DFT results

Crystal; Space group; Case; Method; Remark; Result
CdAlMg14; P-6m2, #187; -; optB88-vdW; -; mean density of states in a window of roughly ±0.4 eV centred on EF 0.374 states/eV per atom
WN (tungsten mononitride); P63mc, #186; relaxed from P63mc; r2SCAN; -; mean density of states in a window of roughly ±0.4 eV centred on EF 0.388 states/eV per atom
Fe5B2Sn; I4/mcm, #140; -; PBE; -; "mean density of states in a window of roughly ±0.4 eV centred on EF 0.827 states/eV per atom; spin polarisation near the Fermi level -39.76 %; maximum local spin moment 2.131 Bohr magnetons"
NiPtSi2; Pm, #6; +3% shear, axes [100] and [010]; PBEsol; -; "mean density of states in a window of roughly ±0.4 eV centred on EF 0.289 states/eV per atom; strain energy 3.557 meV per atom; shearing stress (τ) 2.805 GPa"
WSiC2; P3m1, #156; +1.12% shear, axes [11-20] and [0001]; PBE; -; mean density of states in a window of roughly ±0.4 eV centred on EF 0.333 states/eV per atom
NiFeB; Cm, #8; -; PBEsol; -; "mean density of states in a window of roughly ±0.4 eV centred on EF 0.788 states/eV per atom; spin polarisation near the Fermi level -32.19 %; maximum local spin moment 2.032 Bohr magnetons"
WMo2ReS8; P3m1; +2% biaxial strain in the (0001) plane, other dimensions held; optB88-vdW; doubtful: the average over energy may be far from the value at the Fermi level itself, and can even change the other way; mean density of states in a window of roughly ±0.4 eV centred on EF 0.259 states/eV per atom
Al2Zn3Ge3N8; Pm, #6; -2.4% [100] uniaxial strain, lateral dimensions fixed; PBE; -; mean density of states in a window of roughly ±0.4 eV centred on EF 0.139 states/eV per atom